Simulation summary

- reaction Hf(CpH)Cl* → Hf(CpH)* + Cl* on Hf/N-terminated HfN(100): optB88-vdW//rev-vdW-DF2 (remark: this method puts whole depositions too far uphill) surface reaction energy ΔE, each adsorbate in its own cell 0.57 eV
- reactant-side complex (gas-phase protolysis, Ta(CH3O)4(NH2) + NH3 → Ta(CH3O)3(NH2)2 + CH3OH), singlet: ωB97X-D3(BJ) Ta–O distance (bond broken in the reaction) 2.00 Å, Mayer bond order of the Ta–O bond broken in the reaction 0.89, H–N distance (bond broken in the reaction) 1.02 Å, Mayer bond order of the H–N bond broken in the reaction 0.95, Ta-N bond distance (bond that forms during the reaction) 2.38 Å, Ta-N MBO (bond formed on reaction) 0.39
- reaction Co(Me-amd)2* → Co(Me-amd)* + Me-amd* on Co/Si-terminated CoSi(100) precovered with 14.1 Si per nm², 1.56 nm² cell, Me-amd: N,N'-dimethylacetamidinate: harmonic transition-state theory on r²SCAN+rVV10//rev-vdW-DF2 (remark: the same calculation in rev-vdW-DF2 missed its lab check on clean surfaces' barriers; the surface itself rearranges; the barrier may be far too high, as the path may not begin at the reactant's lowest pose; the energy of spin polarization is rev-vdW-DF2's; the saddle is mainly another motion than the bond's breaking; the slab's lower magnetic state isn't used; may be too fast, as any rise to the separated fragments isn't counted; may be bound too weakly, as this method favours another spin; DFT didn't follow the whole path) log₁₀ of the forward rate constant k_f (s⁻¹) at 200 °C -1.2, log₁₀ of the forward rate constant k_f (s⁻¹) at 300 °C 0.9, log₁₀ of the forward rate constant k_f (s⁻¹) at 400 °C 2.4
- (110) surface of molybdenum with a 2×1 superstructure of oxygen in threefold hollows at half-monolayer coverage, N atom (in C9H17HfN2; bonded to 2 C and Hf, and to Mo of the surface) of reacted HfCp(NMe2)3 (split into C9H17HfN2 (on Mo and O) and C2H6N (on Mo)), coverage 0.89 per nm²: RPBE ΔSCF on r²SCAN+rVV10 geometries (remark: not checked against measurements; other products may be lower) core-level N 1s binding-energy shift (relative to N bonded to 2 C and Hf in gaseous HfCp(NMe2)3, a mean over 3 such atoms, after adding the adsorbate-free surface's work function) 0.30 eV
- (0001) face of beta-Si3N4 carrying 6.0 NH2 sites and 6.0 NH sites per nm², band of the antisymmetric Si-N stretch of N bonded to Hf and three Si (mixed with the Si-N stretch of NH bonded to Hf and Si; the lower in wavenumber of 2 such; one mode per cell) at the reacting site after the step N-Hf(NH2)(NMe2)2* + NH3 → N-Hf(NH2)2(NMe2)* + HNMe2 (earlier: Hf(NMe2)4 binds at N-H and loses NMe2 as HNMe2, then NH3 replaces the grafted group's NMe2 with NH2, releasing HNMe2), 1.5 nm² cell: r²SCAN+rVV10 (remark: such values missed their lab check in r2SCAN+rVV10; the product may have lower forms) wave number (harmonic) 882 cm-1
- the aqueous cleavage of the Ge-Si bond of GeH2(SiH3)-SiH3 (a cluster model of SiGe) by water, 6 further explicit waters, in pure water, an alternative to the lowest path found, direct path with no adduct: PBE0-D3(BJ)/SMD//B3LYP-D4 (remark: this method missed its lab check; rough, as a constrained structure stands in for a saddle; ωB97M-V's barriers for Ge and SiGe are far above those from measured etch rates) maximum Gibbs energy rise from the reactants or any minimum to a later transition state at 25 °C 189.2 kJ mol⁻¹
- zinc-blende InP (F-43m), vacancy of P next to interstitial H, charge +1, spin 1/2, about Cs symmetry: r²SCAN on HSE06 geometries (remark: this charge is never the stable one) net unpaired spin on all hydrogen atoms combined 0.09 electrons, net unpaired spin on all indium atoms combined 0.56 electrons, net unpaired spin on all phosphorus atoms combined 0.35 electrons
- H interstitial near the Si(001) interface with Si2N2O, 1.3 Å into the Si from interface 2, bonded to 2 Si at charge +1, bonded to 1 Si at charge -1: HSE06 (remark: one site in one model) total spin moment in charge state -1 0.00 Bohr magnetons, H–Si bond length, the shortest bond of the H atom, in charge state -1 1.563 Å, Q(H) from IAO analysis, charge state -1 -0.15 e
- amorphous phase of Al2SiO5, reaction Si-O + HCl → Si-Cl + H-O of one molecule with one Si-O bond, mean over 3 typical bonds: r²SCAN+rVV10 (remark: this method missed its lab check on reaction energies; a learned potential made the glass; the search is unsure in glasses with a metal; many such bonds gave no path; at some sites it includes a lasting rearrangement of the glass) reaction energy ΔE referenced to the isolated molecule and the bare glass, negative if favorable 1.55 eV
- amorphous indium zinc oxide with an atomic In:Zn ratio of 5:1, O atom (bonded to 3 In and 1 Zn; 2.95 Å from the defect) at an O vacancy holding two H (charge 0; as two H on metals; the missing O was bonded to 2 In and 1 Zn; nearest metals Zn at 2.0 Å, In at 2.2 Å, In at 2.5 Å, Zn at 2.7 Å and In at 3.5 Å): r2SCAN (remark: not checked against measurements; a learned potential made the glass; includes a lasting rearrangement of the glass; with the core hole its sign may differ) initial-state contribution to the O 1s binding energy shift from the average over O atoms in the defect-free film 0.21 eV, O 1s binding energy shift without final-state effects, relative to the same atom in the absence of the defect -0.38 eV
- Rh (Fm-3m), Sc migration by the vacancy mechanism, on Rh's site, paired with a vacancy of Rh: RPBE on r²SCAN geometries (remark: not checked against measurements) activation energy for migration in three dimensions 1.64 eV, highest saddle-point energy for solute jumps, relative to the most stable solute–vacancy pair 0.62 eV, binding energy of the solute–vacancy pair (positive values mean binding) 0.15 eV
- amorphous In-Ga oxide (In:Ga = 1:5), O atom (bonded to 1 In and 2 Ga at 1.84 to 2.07 Å), defect-free, quenched sample 4: r²SCAN with semicore states (remark: such values missed their lab check; a learned potential made the glass) C_Q(¹⁷O) 4.63 MHz